Al5GaSb6 (space group #146), Cd substituting for Ga, site fraction 1/4
functional: DFT-PBEsol
remark: doubtful
substitution energy: 0.6 eV